Task: estimate the r2SCAN meta-GGA result for the (100) face of YGe$_3$ (space group Cmcm, No. 63) (film thickness 4.0 Å) (remark: doubtful).
Answer: work function 4.17 eV

Q: What does DFT (PBEsol) give for the (110) face of Ni$_2$AgSi (space group P4/mmm, No. 123) (film thickness 3.9 Å)?
A: The work function is 4.70 eV.

Task: estimate the HISS result for the (100) face of AgAl$_3$ (space group P4/nmm, No. 129) (film thickness 7.2 Å).
Answer: work function 4.04 eV

Task: estimate the HSE06 hybrid DFT result for a (101) film of CoAu5 (about 11 Å thick ({331} on the underlying cubic axes), with Zn for the outermost Au) (remark: doubtful).
Answer: work function 4.37 eV

Q: What does SCAN+rVV10 give for the (11-20) surface of PtNi2Si4 (space group R-3m) (9.2 Å film)?
A: The work function is 5.04 eV.

Task: estimate the rMS-RPBEl result for the (101) face of Mg$_2$Pt (space group I4/mcm, No. 140) (film thickness 6.3 Å).
Answer: work function 3.80 eV

Task: estimate the r2SCAN+D3(BJ) result for a 2D form of WNbTe₄ (space group Cm) (2 monolayers).
Answer: work function 5.10 eV

Q: What does r2SCAN meta-GGA give for the (110) surface of Mg4MnPd5 (space group P4/mmm) (6.4 Å film) (remark: not the ground state)?
A: The work function is 4.10 eV.

Q: What does r2SCAN meta-GGA give for the (110) face of Ta$_2$CN (space group Cmc2$_1$, No. 36) (film thickness 8.2 Å)?
A: The work function is 2.93 eV.

Task: estimate the r2SCAN+rVV10 result for the (110) surface of RuIr4Co3 (space group P4/mmm) (9.3 Å film) (remark: doubtful).
Answer: work function 5.12 eV

Q: What does optB88-vdW give for the (110) face of full-Heusler TiRu$_2$Si (film thickness 10.5 Å)?
A: The work function is 4.60 eV.

Q: What does vdW-DF-C09 give for the (100) face of Pd$_4$AuIn (space group C2/m, No. 12) (film thickness 4.2 Å)?
A: The work function is 4.56 eV.

Q: What does PBEsol+SOC give for the (110) face of NdIrP (space group I4$_1$md, No. 109) (film thickness 4.3 Å)?
A: The work function is 3.22 eV.

Task: estimate the DFT (PBEsol) result for the (100) surface of BaPt2Al2 (space group I4/mmm) (8.5 Å film).
Answer: work function 3.47 eV

Task: estimate the r2SCAN meta-GGA result for the (100) face of NbZnGa (space group P4/nmm, No. 129) (film thickness 9.2 Å).
Answer: work function 4.42 eV

Q: What does HSE12s give for the (010) face of copper germanium telluride (space group Imm2, No. 44) (film thickness 18.8 Å)?
A: The work function is 4.87 eV.

Q: What does mBEEF give for the (010) face of CsRbO$_2$Cl (space group Cm, No. 8) (film thickness 7.3 Å) (remark: doubtful: the cells may differ in a second way, such as a distortion that only some of them made, so their differences needn't come from the stated change)?
A: The work function is 4.16 eV.

Task: estimate the HSE06 hybrid DFT result for the (0001) face of Ta$_3$Te$_4$ (space group P6$_3$/m, No. 176) (film thickness 5.3 Å).
Answer: work function 4.47 eV

Q: What does DFT (PBEsol) give for the (0001) face of PtNi$_2$Sn$_4$ (space group R$\bar{3}$m, No. 166) (film thickness 8.9 Å)?
A: The work function is 3.89 eV.

Task: estimate the DFT (PBEsol) result for the (110) surface of Hf2MnRh (space group P4/mmm) (6.7 Å film).
Answer: work function 4.26 eV

Task: estimate the r2SCAN meta-GGA result for the (110) face of Ta$_4$Ru$_5$Zn (space group P4/mmm, No. 123) (film thickness 6.7 Å).
Answer: work function 4.73 eV

Task: estimate the HSE06 hybrid DFT result for the (010) surface of MgIn3Sn2 (space group Cmmm) (21.4 Å film).
Answer: work function 4.11 eV

Q: What does DFT (PBEsol) give for a slab cut parallel to the (110) plane of Ti$_4$IrCu (around 8 Å in thickness)?
A: The work function is 4.13 eV.

Task: estimate the TASK result for a slab cut parallel to the (110) plane of YPd$_2$Sn (roughly 7 Å in thickness, outermost Pd sites occupied by Rh).
Answer: work function 3.29 eV

Task: estimate the r2SCAN meta-GGA result for the (100) surface of SrPd2Ge2 (space group I4/mmm) (4.4 Å film).
Answer: work function 3.66 eV

Q: What does rMS-RPBEl give for a 2D sheet of NbMo$_3$S$_8$?
A: The work function is 5.82 eV.

Task: estimate the DFT (PBEsol) result for the (100) face of Sc$_3$Mo$_4$ (space group I4/mmm, No. 139) (film thickness 6.3 Å).
Answer: work function 3.76 eV

Task: estimate the r2SCAN meta-GGA result for the (10$\bar{1}$0) face of UPdIn (space group P$\bar{6}$2m, No. 189) (film thickness 6.2 Å).
Answer: work function 3.08 eV

Q: What does DFT (PBEsol) give for the (10-10) surface of Mg2Co3Ga (space group P63/mmc) (4.2 Å film)?
A: The work function is 3.63 eV.

Task: estimate the r2SCAN meta-GGA result for the (100) face of Sr$_2$NiO$_3$Cl (space group P4/nmm, No. 129) (film thickness 9.5 Å).
Answer: work function 4.52 eV

Task: estimate the r2SCAN meta-GGA result for a slab cut parallel to the (001) plane of ordered Mg$_2$In$_{2.5}$Ga$_{0.5}$ (~14 Å thick, indexed on the ordered crystal's axes).
Answer: work function 3.86 eV

Q: What does DFT (PBEsol) give for the (11$\bar{2}$0) face of MgNi$_4$P$_2$ (space group R$\bar{3}$m, No. 166) (film thickness 5.6 Å)?
A: The work function is 4.67 eV.